We ran MACE-MPA-0 (machine-learned potential) on Lu4Ir2AgAuC2 [#139] and found that its bulk modulus B0 is 135 GPa.